Simulation summary

GeSn5N8 [F-43m] by GGA-PBEsol => bulk elastic modulus 182 GPa
DyScTe2 [R-3m] by SevenNet-0 (machine-learned potential) => bulk elastic modulus 60 GPa